{"formula": "Langmuir–Hinshelwood step cyclo[C(CHCH₂)CHCH(O)CHCHCH](a) + O(a) → cyclo[C(CCH₂)CHCH(O)CHCHCH](a) + OH(a) over Mo(111)", "xc": "rev-vdW-DF2", "remark": "this method missed its lab check", "E_act vs. separately adsorbed reactants [eV]": 1.05}
{"formula": "CH₃C(C)C(CH)CH₂* + O* -> CH₃C(C)C(C)CH₂* + OH* on Ru (10-15)", "xc": "RPBE//rev-vdW-DF2", "E_act vs. separately adsorbed reactants [eV]": 1.48}